Calculated properties

Cu3Au-type PdCu₃, ε_biax = +1.6% in the (001) plane, all other strains zero by CHGNet 0.3.0 (machine-learned potential) -> strain energy 5.751 meV/atom, mean biaxial stress (tension positive) 4.253 GPa
KO₃Br (R3m, #160), ε_biax = +3.6% in the (0001) plane, all other strains zero by DFT (PBEsol) -> strain energy 6.147 meV/atom, mean biaxial stress (tension positive) 1.736 GPa
HfSiC2 (R3m), -1.2% biaxial strain in the (0001) plane by DFT (PBEsol) -> strain energy 4.143 meV/atom, mean biaxial stress (tension positive) -4.301 GPa
AlBP2 (R3m), -1% uniaxial strain along [11-20] by DFT-LDA -> strain energy 0.943 meV/atom, applied uniaxial stress (σ > 0 for tension) -1.947 GPa
ordered Si₀.₅Ge₀.₅ (P3̄m1, #164), ε_biax = +3% in the (0001) plane, all other strains zero by Tersoff (force field) -> strain energy 24.46 meV/atom, mean biaxial stress (tension positive) 5.755 GPa
gallium(III) arsenide (GaAs), +2.25% [110]/[001] shear strain by PET-MAD-S 1.6 (machine-learned potential) -> strain energy 1.809 meV/atom, shear stress 1.145 GPa
potassium fluoride (KF) (Fm3̄m, #225), (001)-plane biaxial strain: +2% by PBEsol+D3 -> strain energy 2.668 meV/atom, mean biaxial stress (tension positive) 1.402 GPa
bulk Janus 2H-MoSSe, (0001)-plane biaxial strain: -1% by rev-vdW-DF2 -> strain energy 3.137 meV/atom, mean biaxial stress (tension positive) -2.511 GPa